## rearranged bare monoclinic HfO2(001) after adsorption of 11.4 HBr/nm², removal of one surface atom as HfBr4(g), cell area 1.05 nm²
RPBE//r2SCAN+rVV10 results
remark: not checked against measurements; a rebuilt layer, which a real surface needn't reach; an upper bound
energy required for removal at the least strongly held site found, any ligands being taken from the surface: 0.26 eV

## 4H-SiC(000-1), with one H on each top C atom, after adsorbing 6.1 H per nm², removal of one surface atom as CH4(g), 0.98 nm² cell
r2SCAN+rVV10 results
remark: not checked against measurements; a rebuilt layer, which a real surface needn't reach; an upper bound; on the hexagonally stacked one of this polytype's two terraces
energy required for removal at the least strongly held site found, any ligands being taken from the surface: 3.70 eV

## GaN(10-10) with F singly capping each top Ga and H singly capping each top N, after replacing 4.1 N per nm² with 3 F each, removal of one surface atom as GaF3(g), cell area 0.99 nm²
RPBE//r2SCAN+rVV10 results
remark: not checked against measurements; an upper bound
energy required for removal at the least strongly held site found, any ligands being taken from the surface: 0.89 eV

## H-capped Ge(100)-(2×1) dimer surface, one H per dimer atom, after F substitution of 6.3 H per square nanometre, removal of one surface atom as GeF2(g), cell area 1.28 nm²
RPBE//r2SCAN+rVV10 results
remark: not checked against measurements; an upper bound
energy required for removal at the least strongly held site found, any ligands being taken from the surface: 1.34 eV

## initially clean GaAs(110) after adsorption of 11.8 Br atoms per nm², removal of one surface atom as AsBr3(g), cell area 1.35 nm²
rev-vdW-DF2//r2SCAN+rVV10 results
remark: not checked against measurements; a rebuilt layer, which a real surface needn't reach; an upper bound
energy required for removal at the least strongly held site found, any ligands being taken from the surface: 1.52 eV

## hydroxylated (001)-oriented monoclinic ZrO2 with 7.5 bridging OH nm⁻², plus 1.9 adsorbed HCl nm⁻², removal of one surface atom as H2O(g), cell area 1.07 nm²
rev-vdW-DF2//r2SCAN+rVV10 results
remark: not checked against measurements; an upper bound
energy required for removal at the least strongly held site found, any ligands being taken from the surface: 1.55 eV

## W(110), with half a layer of O in threefold hollows (2×1), after adsorbing 10.6 Cl per nm², removal of one surface atom as WCl5(g), 1.13 nm² cell
RPBE//r2SCAN+rVV10 results
remark: not checked against measurements; a rebuilt layer, which a real surface needn't reach; an upper bound
energy required for removal at the least strongly held site found, any ligands being taken from the surface: -1.42 eV

## O-covered buckled-dimer Si0.5Ge0.5(100)-p(2×2) (1.6 O per nm², starting from the bare surface), removal of one surface atom as Si(g), cell area 1.23 nm²
RPBE//r2SCAN+rVV10 results
remark: not checked against measurements; a rebuilt layer, which a real surface needn't reach; an upper bound; one random arrangement of the alloy
energy required for removal at the least strongly held site found, any ligands being taken from the surface: 5.49 eV

## initially bare diamond(100), with symmetric dimers (2×1), after adsorbing 4.0 HCl per nm², removal of one surface atom as CCl2(g), cell area 1.01 nm²
RPBE//r2SCAN+rVV10 results
remark: not checked against measurements; an upper bound; r2SCAN+rVV10's magnetism here may be an artefact
energy required for removal at the least strongly held site found, any ligands being taken from the surface: 7.85 eV

## initially clean Au(100) after adsorption of 3.0 H atoms per nm², removal of one surface atom as AuH(g), cell area 1.34 nm²
rev-vdW-DF2//r2SCAN+rVV10 results
remark: not checked against measurements; an upper bound
energy required for removal at the least strongly held site found, any ligands being taken from the surface: 2.75 eV

## fluorinated anatase TiO2(101) slab with 5.2 terminal F nm⁻² and 5.2 bridging F nm⁻², in which 5.2 O nm⁻² have been exchanged, each for 2 F, removal of one surface atom as TiF4(g), cell area 1.16 nm²
rev-vdW-DF2//r2SCAN+rVV10 results
remark: not checked against measurements; a rebuilt layer, which a real surface needn't reach; an upper bound
energy required for removal at the least strongly held site found, any ligands being taken from the surface: 3.30 eV

## initially bare Ir(111), after adsorbing 15.7 O per nm², removal of one surface atom as IrO2(g), 0.76 nm² cell
rev-vdW-DF2//r2SCAN+rVV10 results
remark: not checked against measurements; a rebuilt layer, which a real surface needn't reach; an upper bound
energy required for removal at the least strongly held site found, any ligands being taken from the surface: 3.49 eV

## Br-capped Si(100)-(2×1) dimer surface, one Br per dimer atom, after F substitution of 1.7 Br per square nanometre, removal of one surface atom as SiF2(g), cell area 1.18 nm²
RPBE//r2SCAN+rVV10 results
remark: not checked against measurements; an upper bound
energy required for removal at the least strongly held site found, any ligands being taken from the surface: 3.88 eV

## initially clean Mo(211) after adsorption of 6.2 S atoms per nm², removal of one surface atom as Mo(g), cell area 0.97 nm²
RPBE//r2SCAN+rVV10 results
remark: not checked against measurements; an upper bound; r2SCAN+rVV10's magnetism here may be an artefact
energy required for removal at the least strongly held site found, any ligands being taken from the surface: 5.86 eV

## initially clean Ta(110) after adsorption of 13.0 O atoms per nm², removal of one surface atom as TaO2(g), cell area 0.92 nm²
rev-vdW-DF2//r2SCAN+rVV10 results
remark: not checked against measurements; an upper bound
energy required for removal at the least strongly held site found, any ligands being taken from the surface: 7.51 eV

## initially clean NiSi(010) (Pnma setting, b the shortest axis) after adsorption of 0.9 S/nm², removal of one surface atom as SiS(g), cell area 1.13 nm²
RPBE//r2SCAN+rVV10 results
remark: not checked against measurements; a rebuilt layer, which a real surface needn't reach; an upper bound; the starting surface has a lower form
energy required for removal at the least strongly held site found, any ligands being taken from the surface: 3.36 eV

## initially clean InP(110) after adsorption of 2.7 Cl atoms per nm², removal of one surface atom as PCl3(g), cell area 1.47 nm²
rev-vdW-DF2//r2SCAN+rVV10 results
remark: not checked against measurements; a rebuilt layer, which a real surface needn't reach; an upper bound
energy required for removal at the least strongly held site found, any ligands being taken from the surface: 3.61 eV

## bare tetragonal SrTiO3(001), TiO2-ended, after 5.0 O per nm² were each replaced by 2 Br, removal of one surface atom as SrBr2(g), cell area 1.21 nm²
RPBE//r2SCAN+rVV10 results
remark: not checked against measurements; a rebuilt layer, which a real surface needn't reach; an upper bound
energy required for removal at the least strongly held site found, any ligands being taken from the surface: 0.30 eV

## clean hexagonal La2O3(0001) surface after substitution of 1.7 O nm⁻² by 2 Cl each, removal of one surface atom as LaCl3(g), cell area 1.20 nm²
r2SCAN+rVV10 results
remark: not checked against measurements; an upper bound
energy required for removal at the least strongly held site found, any ligands being taken from the surface: 7.35 eV

## AlN(10-10) with F singly capping each top Al and H singly capping each top N, after replacing 3.2 N per nm² with 3 F each, removal of one surface atom as AlF3(g), cell area 0.93 nm²
HSE06//r2SCAN+rVV10 results
remark: not checked against measurements; a rebuilt layer, which a real surface needn't reach; an upper bound
energy required for removal at the least strongly held site found, any ligands being taken from the surface: 1.86 eV

## initially clean ZrN(100) after adsorption of 4.8 H atoms per nm², removal of one surface atom as NH3(g), cell area 0.84 nm²
RPBE//r2SCAN+rVV10 results
remark: not checked against measurements; a rebuilt layer, which a real surface needn't reach; an upper bound
energy required for removal at the least strongly held site found, any ligands being taken from the surface: 1.63 eV

## initially pristine α-quartz SiO2(0001) siloxane surface in which 2.8 oxygen atoms per nm² have each been exchanged for 2 Cl, removal of one surface atom as SiCl4(g), cell area 1.44 nm²
RPBE//r2SCAN+rVV10 results
remark: not checked against measurements; a rebuilt layer, which a real surface needn't reach; an upper bound
energy required for removal at the least strongly held site found, any ligands being taken from the surface: 7.08 eV

## initially bare rutile SnO2(110) surface at HBr coverage of 1.6 nm⁻², removal of one surface atom as H2O(g), cell area 1.29 nm²
rev-vdW-DF2//r2SCAN+rVV10 results
remark: not checked against measurements; an upper bound; sensitive to the slab's thickness
energy required for removal at the least strongly held site found, any ligands being taken from the surface: 4.35 eV

## initially clean NbN(100) after adsorption of 1.3 H atoms per nm², removal of one surface atom as NbH(g), cell area 0.78 nm²
rev-vdW-DF2//r2SCAN+rVV10 results
remark: not checked against measurements; an upper bound
energy required for removal at the least strongly held site found, any ligands being taken from the surface: 8.86 eV